Calculated properties

According to HSE06 hybrid DFT, CaPtSe6 in P-1 (same cell size and shape as BaPtSe6) has a computed direct band gap of 1.571 eV.

According to HSE06 hybrid DFT, KICl2 in P63/mmc has a formation energy from the elements of -1.19 eV/atom.

According to r2SCAN+D3(BJ)-ATM, AgCuIn2Te4 in I-42m has a cell volume per atom of 31.7 Å³/atom.

According to SCAN, SrRhGa3 in I4mm has a cell volume per atom of 20.1 Å³/atom.

According to HSE06 hybrid DFT, TiAg2Al in Fm-3m has a cell volume per atom of 16.5 Å³/atom.

According to GGA-PBEsol, IrIn6 in P4/mmm (at 4 GPa) has a cell volume per atom of 22.3 Å³/atom.

At the PET-MAD-S 1.6 (machine-learned potential) level, YPt3Ge in P4mm shows a Hill-averaged shear modulus G_H of 45.55 GPa, a Young's modulus (Voigt–Reuss–Hill average) of 121.4 GPa, an elastic tensor component C11 of 188.3 GPa, an elastic tensor component C12 of 96.20 GPa, an elastic tensor component C13 of 84.06 GPa and an elastic tensor component C33 of 181.4 GPa.

According to vdW-DF-cx, MoIr in Amm2 (remark: doubtful: it includes the strain energy of another functional's geometry) has a formation energy from the elements of -0.20 eV/atom.

At the r2SCAN meta-GGA level, Nb5Au in P4/mmm shows a ρ_calc of 10.20 g cm⁻³, an average nearest-neighbor distance ⟨d_NN⟩ of 2.834 Å, an a of 3.363 Å, a unit-cell edge length c of 9.519 Å and an avg. NN distance at the Au site (14 neighbors) of 3.056 Å.

According to HSE06 hybrid DFT, BaAgBiTe3 in P21/m (on the lattice of BaAgBiSe3) has a computed direct band gap of 1.730 eV.

According to r2SCAN meta-GGA, Y3ScO6 in R-3 (+1% uniaxial strain along [11-20]) (remark: without LO-TO splitting) has an ω_max(Γ) of 631 1/cm.

According to r2SCAN meta-GGA, Ca4As2HBr in R-3m has a cell volume per atom of 25.5 Å³/atom.